Computed values

amorphous germanium-antimony-selenium (11 at.% Ge, 8 at.% Sb and 81 at.% Se) by r2SCAN with HSE06's shift (remark: a learned potential made the glass) → refractive index at 1550 nm 2.652
amorphous antimony-selenium-sulfur (5 at.% Sb, 82 at.% Se and 13 at.% S) by r2SCAN with HSE06's shift (remark: a learned potential made the glass) → refractive index at 1550 nm 2.628
amorphous tin-germanium-silicon-tellurium (6 at.% Sn, 18 at.% Ge, 16 at.% Si and 60 at.% Te) by r2SCAN with HSE06's shift (remark: a learned potential made the glass) → refractive index at 1550 nm 3.864
amorphous Ga17Ge15Te68 by r2SCAN with HSE06's shift (remark: a learned potential made the glass) → refractive index at 1550 nm 3.871
amorphous silver-germanium-tellurium (21 at.% Ag, 39 at.% Ge and 40 at.% Te) by r2SCAN with HSE06's shift (remark: a learned potential made the glass) → refractive index at 1550 nm 4.875
amorphous germanium-silicon-tellurium (20 at.% Ge, 22 at.% Si and 58 at.% Te) by r2SCAN with HSE06's shift (remark: a learned potential made the glass) → refractive index at 1550 nm 3.634
amorphous germanium-arsenic-selenium (37 at.% Ge, 20 at.% As and 43 at.% Se) by r2SCAN with HSE06's shift (remark: a learned potential made the glass) → refractive index at 1550 nm 3.349
amorphous Sb40Ge11Te49 by r2SCAN with HSE06's shift (remark: a learned potential made the glass) → refractive index at 1550 nm 5.238
amorphous As31Ga29Se40 by r2SCAN with HSE06's shift (remark: a learned potential made the glass) → refractive index at 1550 nm 2.928
amorphous germanium-antimony-tellurium (21 at.% Ge, 26 at.% Sb and 53 at.% Te) by r2SCAN with HSE06's shift (remark: a learned potential made the glass) → refractive index at 1550 nm 5.024
amorphous germanium-arsenic-tellurium-selenium (18 at.% Ge, 23 at.% As, 7 at.% Te and 52 at.% Se) by r2SCAN with HSE06's shift (remark: a learned potential made the glass) → refractive index at 1550 nm 2.862
amorphous Si43Te57 by r2SCAN with HSE06's shift (remark: a learned potential made the glass) → refractive index at 1550 nm 2.974
amorphous silicon-selenium-sulfur (12 at.% Si, 46 at.% Se and 42 at.% S) by r2SCAN with HSE06's shift (remark: a learned potential made the glass) → refractive index at 1550 nm 2.192
amorphous tin-silicon-selenium-sulfur (8 at.% Sn, 16 at.% Si, 55 at.% Se and 21 at.% S) by r2SCAN with HSE06's shift (remark: a learned potential made the glass) → refractive index at 1550 nm 2.314
amorphous indium-silicon-tellurium-selenium (14 at.% In, 29 at.% Si, 38 at.% Te and 19 at.% Se) by r2SCAN with HSE06's shift (remark: a learned potential made the glass) → refractive index at 1550 nm 2.852
amorphous germanium-tellurium-selenium-sulfur (32 at.% Ge, 21 at.% Te, 28 at.% Se and 19 at.% S) by r2SCAN with HSE06's shift (remark: a learned potential made the glass) → refractive index at 1550 nm 2.821